With PBE+D3(BJ), we obtain for a P-for-Se substitution in ZrSnS$_2$Se$_2$ in P2/m, #10 (1 in 8) a substitution energy of 1.71 eV.
Calculations on a (010)-oriented surface of Al$_2$GeSiO$_7$ in Cm, #8 (3.9 Å film) with PBE+D3(BJ) yield a calculated electronic band gap of 1.17 eV.
Calculations on a neutral Sb vacancy (site 2 of 2) in Bi2SbTe3 in P3m1 (36-atom cell) with PBE+D3(BJ) yield a mean outward NN displacement Δr around the defect of -0.060 Å and a greatest distance moved by any host atom of 0.165 Å.
Calculations on a neutral O monovacancy (3-fold site) in MgV$_2$O$_6$ (magnesium metavanadate) in Amm2, #38 (36-atom cell) with DFT-PBEsol (remark: doubtful: the moment doesn't fit the electron count, so bands are partly filled on this k-mesh) yield a total spin magnetic moment of the cell of 1.778 Bohr magnetons and a maximum spin magnetic moment on a single atom of 0.428 Bohr magnetons.
With DFT-PBE, we obtain for a (110)-oriented surface of GaAs (gallium arsenide) (12.2 Å film) an ionization potential of 4.90 eV. As measured, it has an ionisation energy of 5.47 eV (single crystal, (110) face, cleaved surface, photoelectric yield spectra).
Calculations on a nanosheet of Si$_5$GeP$_6$ with DFT-PBEsol (remark: doubtful: it includes the strain energy of another functional's geometry) yield a formation energy of -0.09 eV/atom.
With r2SCAN+D3(BJ), we obtain for a sheet of W3MoS7Te in Cm (1 layer) an effective mass of electrons of 0.38 mₑ.
With revPBE, we obtain for a (11$\bar{2}$0)-oriented surface of AlVC$_2$ in P6$_3$mc, #186 (6.6 Å film) an ionization potential of 4.25 eV.
Calculations on a neutral Si-on-Sn antisite (site 2 of 2) in GeSi2C2Sn in P3m1 (36-atom cell, from the pure elements) with PET-OMAD-S (machine-learned potential) yield a defect formation energy of -1.65 eV.
Calculations on a nanosheet of Cd$_2$ZnCl$_6$ in C2/m, #12 (1 layer) with PBE+D3(BJ) yield a formation energy of -1.16 eV/atom.
With DFT (LDA), we obtain for V2Si3C5 in P3m1 a mean density of states in a window of roughly ±0.4 eV centred on E$_F$ of 0.408 states/eV per atom and a maximum spin magnetic moment on a single atom of 0.000 Bohr magnetons.
With DFT-PBEsol, we obtain for neutral Ga on the P site (next to 1 Ga and 3 In) in In$_2$GaP$_3$ in P3m1, #156 (24-atom cell, from the pure elements) (remark: doubtful) a defect formation energy of 1.87 eV.
Calculations on a (100)-oriented surface of Li$_2$VO$_2$F (lithium vanadium oxyfluoride) in C2/m, #12 (8.8 Å film) with DFT-r2SCAN yield an average nearest-neighbor distance of 1.915 Å, a slab thickness d between the centres of the outermost atoms of 7.523 Å and a shortest interatomic contact of 1.679 Å.
Calculations on a Nb-for-Ti substitution in TiCoPt$_2$Al$_2$ in Amm2, #38 (1 in 6) with DFT-PBE (remark: doubtful) yield a total spin magnetic moment of the cell of 2.251 Bohr magnetons.
With DFT (LDA), we obtain for a (111)-oriented surface of NiCu$_2$ in Fm$\bar{3}$m, #225 (15.9 Å film) a work function φ of 5.40 eV.
With DFT-HSE06, we obtain for a nanosheet of AuCuO$_4$F$_2$ in C2, #5 (2 layers) an ionization potential of 8.08 eV.